First-principles data

SnO2 (P42/mnm) with H on 2.08% of the O sites (1.1×10²¹ cm⁻³), periodic array of neutral dopants, at the undoped r2SCAN lattice, site symmetry mm2 / r²SCAN (remark: not checked against measurements) / avg. NN bond length at the H atom: 2.132 Å / smallest first-neighbour distance around hydrogen: 2.109 Å / longest H nearest-neighbor bond length: 2.143 Å / H off-center displacement: 0.01 Å / avg. NN bond length of the replaced host atom (undoped): 2.064 Å
diamond cubic Si (space group Fd-3m), Ge-vacancy complex (Ge(Si)–Va(Si)), most stable configuration of each charge state / HSE06 (remark: the spin is unsure; it may have changed its form) / ε(+1/0) − E_VBM for the lowest-energy orientation under [110] uniaxial stress at +1% strain: 0.151 eV
first reaction intermediate formed when H3PO4 breaks the In-Sb bond of In(OH)2(H2O)-SbH2 (a model cluster for InSb) in water, 3 further explicit waters, etchant at 1 mol/L, a path on which the metal first binds the new group; at this point: with the bond whole and a new group other than water on the metal / B3LYP-D4/C-PCM / In-Sb bond distance (bond to the leaving group): 2.770 Å
reaction Ni(CH2CHCH2)(Cp)* → Ni(cyclo[CCHCHCHCH])(CH2CHCH2)* + H* on Al/Ni-terminated NiAl(110) / harmonic transition-state theory on optB88-vdW//rev-vdW-DF2 (remark: the same calculation in rev-vdW-DF2 missed its lab check on barriers) / log10(k_f/s⁻¹) at 200 °C: 3.9 / log10(k_f/s⁻¹) at 300 °C: 5.3 / log10(k_f/s⁻¹) at 400 °C: 6.3 / log₁₀(k_−1/s⁻¹), reverse step, per site with θ = 1 for each reacting adsorbate, T = 300 °C: -0.5 / log₁₀ of the surface reaction probability per collision from the gas phase at 300 °C: -5.6
cubic BN, native B interstitial, charge +2, spin 1/2, about C3v symmetry, nucleus: N with 5 B at 1.48 to 1.71 Å, 1.48 Å from the atom with the most spin, mean of 3 alike / PBEsol on HSE06 geometries (remark: this charge is never the stable one) / a_iso(¹⁴N): 6.13 MHz / ¹⁴N dipolar HFCC A_dip (A∥ = A_iso + 2A_dip): 2.37 MHz / e²Qq/h (¹⁴N): -1.03 MHz / spin density integrated over the atom's Voronoi cell: 0.042 electrons
adsorbate cyclo[CH2CH2CHCHCH2CHCHCH] on an IrAl(110) slab with Al and Ir both in the terminating layer / rev-vdW-DF2 / shortest C–Ir bond length between adsorbate and surface: 2.18 Å / shortest C–Al bond length between adsorbate and surface: 2.12 Å / longest intra-adsorbate C-C bond length: 1.54 Å
isolated neutral Cs–Hf atom pair, ΔE = E_pair − ΣE_atom, lowest electronic state identified / scalar-relativistic MP2 (remark: not checked against measurements; lacks spin-orbit coupling, which matters here) / energy relative to the separated atoms at R = 1.2 Å: 138.6 eV / energy relative to the separated atoms at R = 1.3 Å: 95.13 eV / energy relative to the separated atoms at R = 1.4 Å: 65.43 eV / energy relative to the separated atoms at R = 1.5 Å: 45.06 eV / energy relative to the separated atoms at R = 1.6 Å: 31.30 eV / energy relative to the separated atoms at R = 1.8 Å: 14.99 eV
an adlayer of EtCp on Ru(10-15), 1.69 nm² cell / rev-vdW-DF2 / Φ(θ = 2.4 nm⁻²): 3.58 eV / average Bader charge per adsorbate at a coverage of 2.4 nm⁻²: -0.41 e / Φ(θ = 3.0 nm⁻²): 3.76 eV / average Bader charge per adsorbate at a coverage of 3.0 nm⁻²: -0.37 e / Φ(θ = 4.1 nm⁻²): 3.72 eV / average Bader charge per adsorbate at a coverage of 4.1 nm⁻²: -0.41 e
Hf0.5Zr0.5O2:Sc (Pca2₁, 12.5% cation-site substitution, 3.12% of O sites vacant for charge balance), biaxially strained (-2%) (111) film, one Hf14Zr14Sc4O62 special quasi-random supercell, monodomain state, direction 1 the long axis and direction 3 the polar axis, with P measured from fluorite / r²SCAN+rVV10 (remark: not checked against measurements; the polar phase is strongly distorted; functionals disagree widely) / piezoelectric charge constant d33,f of a clamped film, perpendicular to the film plane: -2.00 pm/V
unimolecular decomposition of the free C2F5Cl cation to Cl + C2F5⁺, parent molecule: chloropentafluoroethane / ωB97M-V//ωB97X-D3(BJ) (remark: not checked against measurements) / dissociation energy at 0 K: 0.94 eV
an NbOI2-type monolayer of NbOI2, at -2% biaxial strain, relaxed from a polar start / LDA (remark: not checked against measurements; it has no polar well) / lattice constant along the metal-oxygen chain axis: 3.757 Å / lattice constant along the halogen-bridged axis: 7.254 Å / out-of-plane distance Δz between the two surface atomic planes: 4.57 Å / metal dimerization (long minus short metal-metal distance across the halogen bridges): 1.192 Å / 2D stress along the metal-oxygen chain axis (positive if tensile): -5.57 N/m / 2D stress along the halogen-bridged axis (positive if tensile): -1.54 N/m
structurally amorphous Mo60Si15N25, amorphized by a melt-quench cycle / PBEsol (remark: a learned potential made the glass) / mass density ρ: 8.40 g/cm^3
the reaction MoO2* → MoO* + O* on Mo(110) precovered with 10.7 O per nm², 1.12 nm² cell / r²SCAN+rVV10//rev-vdW-DF2 (remark: this method puts whole depositions too far uphill; the layer rearranges into a higher form than its reference, and a lower one may exist; an adsorbed state may be short-lived; the layer has a lower arrangement that the search missed) / ΔE of reaction with adsorbates at infinite separation: -0.79 eV
conversion of NH3 + Ta(O)(OH)2(OTa(O)(OH)2) to Ta(O)(OH)2(NH2) + Ta(O)(OH)3 in water, undissociated solutes at 1 mol L⁻¹ in pure water, no explicit solvent molecules / ωB97M-V/SMD//B3LYP-D4 (remark: checked against only a few measurements) / reaction free energy at 25 °C: 62.9 kJ mol⁻¹ / Δ_rE (electronic): 65.6 kJ mol⁻¹
amorphous InGaZnO_x (In/Ga/Zn molar ratio 1/3/6), O atom (bonded to 1 Ga and 3 Zn at 1.91 to 1.98 Å), sample 3, generated by quenching, no defect introduced / LAK on r²SCAN geometries (remark: such values missed their lab check; a learned potential made the glass; the sign means little, as η is near 1) / nuclear quadrupole coupling constant C_Q of ¹⁷O: 1.72 MHz
RP Ba2ZrO4, monodomain epitaxial (001) film, misfit strain 0%, P42/ncm symmetry, a ≤ b in the ideal RP setting, at 0 K and constant strain / LDA (remark: not checked against measurements; functionals give different space groups) / avg. static dielectric constant κ: 36.2 / static dielectric constant ε_s normal to the film plane: 19.8 / zero-frequency relative permittivity along a: 44.4 / b-axis static k value: 44.4 / static ε_r along c: 19.8
a 3-atom Cu cluster on monolayer MoS2, lowest form found, unreacted with the surface / r²SCAN+rVV10 (remark: this method missed its lab check) / binding energy per atom relative to isolated adatoms (positive = bound): 0.47 eV / detachment energy of one atom to an isolated adatom: 0.92 eV / formation energy per atom with respect to bulk metal: 1.88 eV / average binding energy per atom of the supported cluster, free-atom reference (positive = bound): 2.25 eV
the aqueous cleavage of the Ge-Si bond of Ge(OSiH3)3-SiH3 (a cluster model of SiGe under its native oxide) by HF, 3 further explicit waters, etchant at 1 mol/L, a second alternative to the lowest path found, associative path / ωB97M-V/SMD//B3LYP-D4 (remark: this method missed its lab check; ωB97M-V's barriers for Ge and SiGe are far above those from measured etch rates) / overall free-energy barrier ΔG‡ (25 °C, largest climb from the reactants or any earlier minimum): 201.7 kJ mol⁻¹
zinc blende GaP, H in an interstitial position, most stable configuration of each charge state / r²SCAN (remark: not checked against measurements) / lowest eigenvalue of the elastic dipole tensor in charge state -1, with the Fermi level at the VBM (positive for lattice expansion): -0.1 eV / middle eigenvalue of the elastic dipole tensor, charge state -1, E_F at the valence band maximum (positive for lattice expansion): 2.0 eV / P_1 in the -1 charge state for E_F = E_v (elastic dipole principal values ordered P_1 ≥ P_2 ≥ P_3, positive for dilatation of the crystal): 2.0 eV
gaseous FeOF2, name: difluorooxoiron / binary-encounter-Bethe (BEB) theory on Hartree-Fock orbitals with an ωB97M-V threshold (remark: not checked against measurements; its ionization threshold is unsure; Hartree-Fock's electronic state may differ from DFT's) / peak total electron-impact ionisation cross-section: 5.72 Å² / position of the maximum in the electron ionisation cross-section: 124 eV
H-covered AlN(0001), reaction AlCl3(g) + H* → AlCl2* + HCl(g) (exchange with a surface group; the molecule's Cl atom bonds to the surface group's H atom, and the rest of the molecule stays on the surface) at a surface Al atom, H on three top atoms in four, 1.00 nm² cell / transition-state theory on RPBE//r²SCAN+rVV10 (remark: not checked against measurements; a higher saddle may lie on the way; a lower path may exist; the barrier may be largely the molecule's release from another site) / lg(r/s⁻¹) per free surface site, gas → TS, 1 Torr, 1100 °C: -1.4 / lg(r/s⁻¹) per free surface site, gas → TS, 1 Torr, 1350 °C: -0.8 / lg(r/s⁻¹) per free surface site, gas → TS, 1 Torr, 1600 °C: -0.4 / log10 k_ads→TS (k in s⁻¹) at 1100 °C: 5.3 / log10 k_ads→TS (k in s⁻¹) at 1350 °C: 6.6 / log10 k_ads→TS (k in s⁻¹) at 1600 °C: 7.6
gas-phase electron-impact dissociative ionization Hf(OH)3 + e⁻ → OH⁺ + Hf(OH)2 + 2e⁻ / CCSD(T)//ωB97X-D3(BJ) (remark: not checked against measurements) / thermochemical threshold at 0 K: 18.27 eV
the reaction Mo((CH3)3CN)2(N(CH3)2)(NH)* → Mo((CH3)3CN)2(NH)* + N(CH3)2* on Mo/N-terminated β-Mo2N(001) / r²SCAN+rVV10//rev-vdW-DF2 (remark: this method puts whole depositions too far uphill; the program warned about an electronic state) / ΔE of reaction with adsorbates at infinite separation: 0.31 eV
Al(CH3)3···SiH3OH reactant complex on the gas-phase pathway to Al(OSiH3)(CH3)2 + CH4, singlet; second reactant: a molecular model of a lone silanol, in its smallest model; surface modeled: silica / ωB97M-V//ωB97X-D3(BJ) (remark: not checked against measurements) / 298 K enthalpy referenced to the isolated reactants: -66.7 kJ mol⁻¹
cubic Ta (space group Im-3m), uniaxial tension along [111] superimposed on a constant hydrostatic pressure of 8 GPa, other stress components relaxed, stress and strain relative to the hydrostatic state / r²SCAN / strain enthalpy at 12.5% tensile strain: 130.5 meV/atom / strain enthalpy at 15% tensile strain: 174.2 meV/atom / strain enthalpy at 17.5% tensile strain: 225.0 meV/atom / strain enthalpy at 20% tensile strain: 282.2 meV/atom
MnP-type NiSi(010) with 7.9 C atoms per nm², deposited at random and annealed, mean of 2 samples, 114 Å² surface cell / PBEsol + Boltzmann transport (remark: the same calculation in r2SCAN missed its lab check on pure metals) / diffuse scattering fraction 1 - p (0 for specular scattering): 0.738 / ⟨Δρ·d⟩ per surface, average over current directions, thick film: 16.05 μΩ cm nm / resistivity increase due to surface scattering times film thickness, per surface, for thick films carrying current along [100]: 12.15 μΩ cm nm / resistivity increase due to surface scattering times film thickness, per surface, for thick films carrying current along [001]: 19.93 μΩ cm nm
an As dangling bond (backed by two Ga) near the interface of Al2O3 on As-terminated GaAs(001), 0.7 Å into the GaAs from interface 1, the upper As-terminated (001) face of GaAs against Al2O3 / TASK (remark: one site in one model; the same calculation in HSE06 failed its lab check on Si and SiC) / thermodynamic charge-state transition energy (+1/-1) from the valence band top of GaAs: 0.65 eV
aqueous conversion of [Ga(NO3)(OH)(H2O)4]⁺ (octahedral, singlet, ligand bound by 1 O) to [Ga(NO3)(OH)(H2O)3]⁺ (octahedral, singlet, ligand bound by 2 O), balanced by liquid water; ligand, in any protonation state: nitrate / PBE0-D3(BJ)/SMD//B3LYP-D4 with no outer waters (remark: not checked against measurements) / change in standard Gibbs free energy at 25 °C: 1.8 kJ mol⁻¹
adsorbate-free W(110) paired with AlN(0001) bearing one NH2 or NH3 on each surface Al atom in a 3:1 ratio, initial uptake of tetrakis(dimethylamido)hafnium after the inhibitor butanal (100 Pa; a layer with a one-molecule gap in each cell wherever it stays), partial pressure of the precursor: 10 Pa / transition-state theory on optB88-vdW//r²SCAN+rVV10 (no better than guessing on published processes) (remark: r2SCAN+rVV10 missed its lab check on sticking probabilities; first steps on ideal surfaces, not a film's selectivity; the limits are for a further step that takes 1 s or no time; this approach missed its lab check on selectivity; uptake on AlN is rough; uptake on W(110) may be too high) / lower bound on the base-10 logarithm of the uptake rate on W(110) relative to AlN at 150 °C: 2.1 / lower bound on the base-10 logarithm of the uptake rate on W(110) relative to AlN at 250 °C: 1.2 / lower bound on the base-10 logarithm of the uptake rate on W(110) relative to AlN at 350 °C: 0.7 / upper limit of the log10 uptake-rate ratio W(110)/AlN at 150 °C: 4.4 / upper limit of the log10 uptake-rate ratio W(110)/AlN at 250 °C: 3.1 / upper limit of the log10 uptake-rate ratio W(110)/AlN at 350 °C: 2.1
amorphous SiOCN with 11% H (modelled as Si40O40N18C10H14), reaction Si-N + HCl → Si-Cl + H-N of one molecule with one Si-N bond, at one 1.74 Å bond picked as typical, with the attacked Si bonded to 3 O and 1 N, and the leaving N to 1 H and 2 Si at angles of 107° and 139° to the bond / r²SCAN on r²SCAN+rVV10 geometries (remark: the same calculation in r2SCAN+rVV10 missed its lab check on reaction energies; the glass is a bond-switching model; the attacked bond doesn't fully break) / ΔE_r with respect to the isolated gas molecule and the empty glass host (exothermic if < 0): 1.06 eV
amorphous SiO2 with 4.1 OH/nm², RuO4 adsorbed on a full inhibitor layer of CF3COOH (bound by CF3COOH + OH* → C2O2F3* + H2O; 3.4 per nm²), surface cell area 1.45 nm² / transition-state theory on r²SCAN+rVV10 (remark: not checked against measurements; one patch of a glass that a learned potential made; the slab has a lower form; with estimated vibrations) / Arrhenius activation energy E_a,des for desorption of the intact molecule, T = 250 °C: 0.35 eV / log10 of the prefactor of molecular desorption in s⁻¹ at 250 °C: 15.4 / lg(k_des/s⁻¹), molecular desorption, T = 150 °C: 11.2 / lg(k_des/s⁻¹), molecular desorption, T = 250 °C: 12.0 / lg(k_des/s⁻¹), molecular desorption, T = 350 °C: 12.5
a free-standing (100) film of 4 cation layers cut from body-centred tetragonal (P42/mnm) ZnO, indexed on a 5.5 × 5.5 × 3.3 Å cell, bare / r²SCAN+rVV10 (remark: not checked against measurements) / distance between cation planes 1 and 2, counting inward from the surface (average of top and bottom faces): 2.613 Å / distance between cation planes 2 and 3, counting inward from the surface (average of top and bottom faces): 2.690 Å